{"formula": "Cs2NaTiCl6", "sg": "Fm-3m", "case": "at 3 GPa", "xc": "r²SCAN", "V/N [Å³ per atom]": 25.6}